## cobalt aluminide (#221), under uniaxial tension along [100], all other stress components relaxed
PBEsol results
remark: past the first instability in r2SCAN
true axial stress σt under 42.5% tensile strain: 38.2 GPa
true axial stress σt under 45% tensile strain: 40.2 GPa
true axial stress σt under 47.5% tensile strain: 41.9 GPa
true axial stress σt under 50% tensile strain: 43.4 GPa
true axial stress σt under 52.5% tensile strain: 44.5 GPa
true axial stress σt under 55% tensile strain: 45.3 GPa

## aluminum nitride (#216), under uniaxial tension along [100], all other stress components relaxed
r2SCAN results
true axial stress σt under 15% tensile strain: 41.3 GPa
true axial stress σt under 17.5% tensile strain: 49.1 GPa
true axial stress σt under 20% tensile strain: 56.7 GPa

## indium phosphide (#216), ordered substitutional alloy with As occupying 1/8 of the P sites, F-43m In8P7As cell, zero net charge, [111] tensile loading, transverse and shear stresses relaxed
PBEsol results
true axial stress σt under 1% tensile strain: 1.03 GPa
true axial stress σt under 2.5% tensile strain: 2.59 GPa
true axial stress σt under 5% tensile strain: 5.07 GPa
true axial stress σt under 7.5% tensile strain: 7.36 GPa
true axial stress σt under 10% tensile strain: 9.36 GPa
true axial stress σt under 12.5% tensile strain: 10.9 GPa

## platinum dialuminide (#225), CaF2-type, under uniaxial tensile stress along [210]
RPBE results
remark: past the first instability in r2SCAN
true axial stress σt under 25% tensile strain: 20.9 GPa
true axial stress σt under 27.5% tensile strain: 22.1 GPa
true axial stress σt under 30% tensile strain: 22.7 GPa
true axial stress σt under 32.5% tensile strain: 22.7 GPa
true axial stress σt under 35% tensile strain: 22.1 GPa

## niobium trialuminide (#139), tI8 D0₂₂, stretched along [111] under uniaxial stress
PBEsol results
remark: past the first instability in r2SCAN
true axial stress σt under 15% tensile strain: 21.8 GPa
true axial stress σt under 17.5% tensile strain: 22.3 GPa
true axial stress σt under 20% tensile strain: 22.5 GPa
true axial stress σt under 22.5% tensile strain: 22.5 GPa
true axial stress σt under 25% tensile strain: 22.4 GPa
true axial stress σt under 27.5% tensile strain: 22.1 GPa

## germanium (#194), hexagonal-diamond structure, in tension along [10-10], other stresses relaxed
PBEsol results
true axial stress σt under 1% tensile strain: 1.23 GPa
true axial stress σt under 2.5% tensile strain: 3.02 GPa
true axial stress σt under 5% tensile strain: 5.76 GPa
true axial stress σt under 7.5% tensile strain: 8.10 GPa
true axial stress σt under 10% tensile strain: 9.82 GPa
true axial stress σt under 12.5% tensile strain: 11.1 GPa

## barium titanate (#99), tetragonal perovskite, uniaxial tension along [101], other stresses relaxed
r2SCAN results
remark: in r2SCAN the structure is unstable, or nearly so, even before it's strained
true axial stress σt under 1% tensile strain: 0.70 GPa
true axial stress σt under 1.38% tensile strain: 1.30 GPa
true axial stress σt under 1.75% tensile strain: 1.79 GPa
true axial stress σt under 2.5% tensile strain: 2.75 GPa
true axial stress σt under 5% tensile strain: 5.33 GPa
true axial stress σt under 7.5% tensile strain: 6.98 GPa

## aluminum antimonide (#216), under uniaxial tension along [111], all other stress components relaxed
PBEsol results
true axial stress σt under 1% tensile strain: 0.90 GPa
true axial stress σt under 2.5% tensile strain: 2.23 GPa
true axial stress σt under 5% tensile strain: 4.38 GPa
true axial stress σt under 7.5% tensile strain: 6.33 GPa
true axial stress σt under 10% tensile strain: 8.04 GPa
true axial stress σt under 12.5% tensile strain: 9.41 GPa

## ZrN (Fm-3m), in tension along [210], other stresses relaxed
r2SCAN results
true axial stress σt under 1% tensile strain: 3.88 GPa
true axial stress σt under 2.5% tensile strain: 9.31 GPa
true axial stress σt under 5% tensile strain: 17.3 GPa
true axial stress σt under 7.5% tensile strain: 23.4 GPa
true axial stress σt under 10% tensile strain: 27.9 GPa
true axial stress σt under 12.5% tensile strain: 30.9 GPa

## InAs (F-43m), under a constant hydrostatic pressure of 8 GPa, in tension along [111], other stresses relaxed, stress and strain counted from the hydrostatic state
r2SCAN results
true axial stress σt under 30% tensile strain: 18.3 GPa

## tantalum trialuminide (#139), tI8 D0₂₂, stretched along [101] under uniaxial stress
RPBE results
true axial stress σt under 1% tensile strain: 2.34 GPa
true axial stress σt under 2.5% tensile strain: 5.52 GPa
true axial stress σt under 5% tensile strain: 9.97 GPa
true axial stress σt under 7.5% tensile strain: 13.4 GPa
true axial stress σt under 10% tensile strain: 15.7 GPa
true axial stress σt under 12.5% tensile strain: 17.0 GPa

## gallium oxide (#12), isostructural with β-Ga2O3, b < c < a setting, β = 104°, uniaxial deformation normal to (010) without Poisson relaxation
PBEsol results
true axial stress σt under 1.2% tensile strain: 3.87 GPa
true axial stress σt under 3% tensile strain: 9.16 GPa
true axial stress σt under 6% tensile strain: 16.7 GPa

## niobium nitride (#225), uniaxial tension along [100] superimposed on a constant hydrostatic tensile stress of 2 GPa, other stress components relaxed, stress and strain relative to the hydrostatic state
RPBE results
remark: in r2SCAN the structure is unstable, or nearly so, even before it's strained
true axial stress σt under 15% tensile strain: 23.0 GPa

## nickel trialuminide (#62), D0_11 (Fe3C-type), axes ordered c < a < b, [010] tensile loading, lateral stresses relaxed to zero
RPBE results
remark: past the first instability in r2SCAN
true axial stress σt under 15% tensile strain: 11.2 GPa

## copper (#225), ordered substitutional alloy with Ru occupying 1/16 of the Cu sites, neutral Cu15Ru cell of space group Im-3m, uniaxial tension along [110], other stress components relaxed
r2SCAN results
remark: run without spin, though a magnetic state lies lower at the highest stress
true axial stress σt under 10% tensile strain: 3.89 GPa

## ruthenium (#194), ordered substitutional alloy with Ga occupying 1/16 of the Ru sites, P-6m2 Ru15Ga cell, zero net charge, [0001] tensile loading, transverse and shear stresses relaxed
PBEsol results
true axial stress σt under 1% tensile strain: 4.95 GPa
true axial stress σt under 2.5% tensile strain: 11.8 GPa
true axial stress σt under 5% tensile strain: 21.7 GPa
true axial stress σt under 7.5% tensile strain: 29.6 GPa
true axial stress σt under 10% tensile strain: 33.8 GPa
true axial stress σt under 12.5% tensile strain: 34.5 GPa